{"formula": "reaction MoCp(NH)* → MoCpN* + H* on Mo/N-terminated β-Mo2N(001)", "xc": "rev-vdW-DF2", "breaking N-H bond distance at the TS [Å]": 1.44, "magnitude of the TS imaginary frequency with the slab atoms held fixed [cm-1]": 1215, "transition-state net Bader charge of the adsorbate [e]": -0.59, "zero-point energy contribution to the forward activation barrier [eV]": -0.21}
{"formula": "one Li atom on a free-standing 1H-WS2 monolayer with a top-bottom S vacancy pair at the closest possible separation", "xc": "r2SCAN+rVV10", "remark": "this method missed its lab check; the path crosses beside the opening", "transition-state energy for penetration relative to the free atom [eV]": 2.72, "E_f of the penetration transition state (μ_Li = bulk Li) [eV]": 4.34, "transition-state energy of through-layer migration, adatom on the pristine layer as reference [eV]": 4.17}
{"formula": "interstitial F atom at the TiN(111)/C54-TiSi2(001) coincidence interface with Ti termination on the TiN side", "case": "a single solute atom per 1.38 nm², 7:19 in-plane cell ratio, misoriented by 4.2°, TiN strained -3.1%/-3.6%, shortest axis taken as a and longest as c", "xc": "r2SCAN meta-GGA", "remark": "this method missed its lab check; an idealized interface, with no sites tried inside the TiN; may not be fully relaxed; the host has moments that may be an artifact; the interface was relaxed in a higher electronic state; the conductor would break within itself first", "solute-induced change in the work of separation per solute atom in the Rice-Wang model, solute on the TiSi2 side after fracture (negative = embrittling) [eV]": -1.73, "segregation-induced change in W_sep per unit area (solute staying on the TiSi2 fracture surface) [J m⁻²]": -0.20}
{"formula": "Rh(CH2CHCH2)2(CH2CCH2) adsorbed on Si-terminated MnP-type RhSi(011) (axes b < a < c)", "xc": "optB88-vdW//rev-vdW-DF2", "remark": "the same calculation in rev-vdW-DF2 missed its lab check", "formation energy (reference species: Rh(s), CH4(g), H2(g)) [eV]": 8.06}